Simulation summary

In the lab, SrMoO4 (I41/a) shows a bulk modulus of 73 GPa. r2SCAN+U predicts that scheelite-type strontium molybdate has a bulk modulus K of 73 GPa.